First-principles data

Crystal & Symmetry & Case & Method & Remark & Result \\
\hline
EuAg$_{8}$Hg$_{15}$B$_{8}$Se$_{32}$ & P$\bar{4}$, #81 & - & r2SCAN+rVV10 & - & calculated bandgap energy 0.00 eV \\
ordered RbScTe$_{1.5}$S$_{0.5}$ (11$\bar{2}$0) & R3m, #160 & - & r2SCAN+rVV10 & - & surface energy γ 0.48 J/m² \\
yttrium dioxymonocyanamide & P$\bar{3}$m1, #164 & - & DD-r2SCANH with spin-orbit coupling & - & calculated bandgap energy 6.18 eV \\
PbPd7BrF15 & R3 & - & r2SCAN0 & - & calculated bandgap energy 3.80 eV \\
Mn$_{2}$Pd$_{9}$Br (001) & P$\bar{4}$m2, #115 & - & r²SCAN & - & surface energy γ 0.06 J/m² \\
CuInTa$_{2}$S$_{4}$ & P3m1, #156 & - & r2SCAN+rVV10 & - & average volume per atom 18.3 Å³/atom \\
Cd$_{6}$(OH)S$_{5}$Cl (001) & P2$_{1}$/m, #11 & - & r2SCAN+rVV10 & - & depth of the valence band maximum below the vacuum level in semilocal DFT 7.17 eV; electron affinity at the semilocal level 5.50 eV \\
RaSnAs$_{2}$ (111) & I4/mcm, #140 & - & r2SCAN+rVV10 & - & surface energy γ 0.63 J/m² \\
NaLiTlMgSbSe$_{4}$ (11$\bar{2}$0) & R3m, #160 & - & r2SCAN+rVV10 & - & surface energy γ 0.52 J/m² \\
CsTlLa$_{2}$Th$_{2}$Ti$_{2}$O$_{12}$ & Pmma, #51 & - & r²SCAN & - & formation enthalpy -3.39 eV atom⁻¹ \\
In$_{19}$Se$_{18}$ & P$\bar{3}$m1, #164 & - & r2SCAN+rVV10 & - & bulk modulus B$_{0}$ 15 GPa \\
B4AsP3 & P3m1 & (10-11) surface & r2SCAN+rVV10 & may be polar & surface energy γ 2.01 J/m² \\